r²SCAN ΔSCF on HSE06 geometries gives a Si atom (bonded to 3 O at 1.60 to 1.61 Å and 1 N at 1.73 Å; bonded to the added O; 0.8 Å into the amorphous SiO2 from the interface) at an N dangling bond (backed by two Si) with O in place of the N (charge 0; 0.1 Å into the amorphous SiO2 from the interface) in a stack of nitrided SiO2 film on the Si(110) substrate (remark: atoms' shifts narrowly missed their lab check; one small model of the interface; the frozen core made Si's shifts 12% too large in test molecules; includes this model's interface dipole) a Si 2p binding energy shift with respect to the average in the interior of defect-free silicon of 2.91 eV. r²SCAN ΔSCF on HSE06 geometries predicts that a Si atom (bonded to 4 C at 1.88 to 1.94 Å; 3.4 Å from the defect's centre; 3.7 Å into the 4H-SiC from the interface) at interstitial H (charge +1; 3.3 Å into the 4H-SiC from the interface) in a stack of nitrided SiO2 film on a 4H-SiC(11-20) substrate (remark: atoms' shifts narrowly missed their lab check; one small model of the interface; the frozen core made Si's shifts 12% too large in test molecules) has a Si 2p binding energy minus its average over interior sites of the 4H-SiC without the defect of 0.65 eV.